First-principles data

compound & space group & method & result \\
\hline
Ta2Zr3VN6 & P-6m2 & GGA-PBEsol & C33 571.8 GPa; C44 102.8 GPa; Poisson's ratio from the Hill-averaged bulk and shear moduli 0.290; aggregate compressional wave velocity V_P 7.055 km s⁻¹; isotropic aggregate V_S 3.839 km s⁻¹; θ_D from the mean sound velocity 577.6 K \\
Pb2NiF6 & P-3 & BEEF-vdW & C33 64.52 GPa; C44 18.51 GPa; maximum local spin moment 1.686 μ_B; Poisson's ratio from the Hill-averaged bulk and shear moduli 0.304; aggregate compressional wave velocity V_P 3.197 km s⁻¹; isotropic aggregate V_S 1.698 km s⁻¹ \\
Sn3S4Te2 & P-3m1 & rVV10 & C33 34.59 GPa; C44 7.57 GPa; Poisson's ratio from the Hill-averaged bulk and shear moduli 0.317 \\
WPtGe & P4/nmm & GGA-PBEsol & C33 208.8 GPa; C44 45.74 GPa; directionally averaged bare plasma frequency 4.464 eV; in-plane Drude plasma frequency 5.176 eV; (ρλ)_avg over directions 12.11 10⁻¹⁶ Ω m²; resistivity–mean free path product in the basal plane 9.265 10⁻¹⁶ Ω m² \\
BSi2P & I-42d & GGA-PBEsol & C33 219.1 GPa; C44 115.9 GPa; Poisson's ratio from the Hill-averaged bulk and shear moduli 0.191; hardness (Vickers, empirical estimate) 14.53 GPa; aggregate compressional wave velocity V_P 9.673 km s⁻¹; isotropic aggregate V_S 5.979 km s⁻¹ \\
AgSnGaF6 & P3 & rVV10 & C33 31.48 GPa; C44 9.52 GPa; Poisson's ratio from the Hill-averaged bulk and shear moduli 0.300; aggregate compressional wave velocity V_P 2.908 km s⁻¹; isotropic aggregate V_S 1.554 km s⁻¹; θ_D from the mean sound velocity 215.4 K \\
MgCuAl & P-62m & HSE & C33 127.4 GPa; C44 33.92 GPa; Poisson's ratio from the Hill-averaged bulk and shear moduli 0.319; aggregate compressional wave velocity V_P 5.492 km s⁻¹; isotropic aggregate V_S 2.833 km s⁻¹; θ_D from the mean sound velocity 370.7 K \\
Ti5Pd & P4/mmm & HSE & C33 190.6 GPa; C44 84.48 GPa; Poisson's ratio from the Hill-averaged bulk and shear moduli 0.287; aggregate compressional wave velocity V_P 6.237 km s⁻¹; isotropic aggregate V_S 3.407 km s⁻¹; θ_D from the mean sound velocity 442.9 K \\
Pt4Zn & I4/m & HISS & C33 306.0 GPa; C44 96.52 GPa; Poisson's ratio from the Hill-averaged bulk and shear moduli 0.375; aggregate compressional wave velocity V_P 4.134 km s⁻¹; isotropic aggregate V_S 1.851 km s⁻¹; θ_D from the mean sound velocity 253.1 K \\
HfTa2S4Se2 & P-3m1 & rVV10 & C33 49.58 GPa; C44 12.80 GPa; Poisson's ratio from the Hill-averaged bulk and shear moduli 0.242 \\
Zr6CoSe2 & P-62m & GGA-PBEsol & C33 218.2 GPa; C44 78.79 GPa; Poisson's ratio from the Hill-averaged bulk and shear moduli 0.274; aggregate compressional wave velocity V_P 5.506 km s⁻¹; isotropic aggregate V_S 3.070 km s⁻¹; θ_D from the mean sound velocity 383.3 K \\
AgInGa4S4Se4 & P-42m & GGA-PBEsol & C33 46.58 GPa; C44 19.33 GPa; frequency of the highest optical mode at Γ in the computed cell 337.7 cm^-1; energy of mixing ΔE_mix (reference states: AgIn5S4Se4 and AgGa5S4Se4, both in space group P-42m) 7.691 meV per atom; Poisson's ratio from the Hill-averaged bulk and shear moduli 0.297; aggregate compressional wave velocity V_P 3.659 km s⁻¹ \\
ScTiSnN & P-3m1 & GGA-PBEsol & C33 257.5 GPa; C44 85.39 GPa; Poisson's ratio from the Hill-averaged bulk and shear moduli 0.233; aggregate compressional wave velocity V_P 6.366 km s⁻¹; isotropic aggregate V_S 3.757 km s⁻¹; θ_D from the mean sound velocity 499.4 K \\
HfTiSi & P4/nmm & GGA-PBEsol & C33 314.3 GPa; C44 94.94 GPa; Poisson's ratio from the Hill-averaged bulk and shear moduli 0.293 \\
YAg2Ga2 & I4/mmm & GGA-PBEsol & C33 134.8 GPa; C44 37.77 GPa; Poisson's ratio from the Hill-averaged bulk and shear moduli 0.361; aggregate compressional wave velocity V_P 4.155 km s⁻¹; isotropic aggregate V_S 1.938 km s⁻¹; θ_D from the mean sound velocity 243.3 K \\
Mg4IrNiIn2 & P-6m2 & GGA-PBEsol & C33 123.0 GPa; C44 25.88 GPa; Poisson's ratio from the Hill-averaged bulk and shear moduli 0.335; aggregate compressional wave velocity V_P 4.375 km s⁻¹; isotropic aggregate V_S 2.180 km s⁻¹; θ_D from the mean sound velocity 274.5 K \\